DFT results

Q: What does LDA give for V(Si)^0 (site 1 of 2) in GeSi5N8 (space group I-4, no. 82) (28 atoms/cell)?
A: The total spin moment per cell is 4 Bohr magnetons and the largest atomic spin magnetic moment is 0.467 Bohr magnetons.

Q: What does HSE06 give for Sb(S) in a sheet of WSSe (1/12 substitution) (remark: doubtful)?
A: The total spin moment per cell is 1 Bohr magnetons.

Q: What does PBEsol give for Si substituting for Al (next to 2 P and 2 Sb) in Al3PSb2 (space group Imm2) (6.67% Si) (remark: doubtful)?
A: The total spin moment per cell is 0.248 Bohr magnetons and the largest atomic spin magnetic moment is 0.025 Bohr magnetons.

Q: What does PBE+D3(BJ) give for Se(Mo)^0 in 2H-MoSe2 (space group P63/mmc, no. 194) (24 atoms/cell) (remark: doubtful: the moment doesn't fit the electron count, so bands are partly filled on this k-mesh)?
A: The total spin moment per cell is 0.603 Bohr magnetons and the largest atomic spin magnetic moment is 0.192 Bohr magnetons.

Q: What does r2SCAN give for N(O) in ReO3-type WO3 (1/24 substitution)?
A: The total spin moment per cell is 1 Bohr magnetons.

Task: estimate the HSEsol result for V(Hf)^0 (site 2 of 2) in ZrHf3Se8 (space group C2/m, no. 12) (24 atoms/cell) (remark: doubtful).
Answer: total spin moment per cell 0.500 Bohr magnetons and largest atomic spin magnetic moment 0.089 Bohr magnetons

Task: estimate the r2SCAN+D4 result for Mg(Al)^0 in Al2MgSiO6 (space group P-3m1, no. 164) (40 atoms/cell).
Answer: total spin moment per cell 0.975 Bohr magnetons and largest atomic spin magnetic moment 0.343 Bohr magnetons

Q: What does optB88-vdW give for Cu substituting for Zn in MgCd2ZnS4 (space group P3m1) (1 in 4) (remark: doubtful: the moment doesn't fit the electron count, so bands are partly filled on this k-mesh)?
A: The total spin moment per cell is 0.556 Bohr magnetons and the largest atomic spin magnetic moment is 0.187 Bohr magnetons.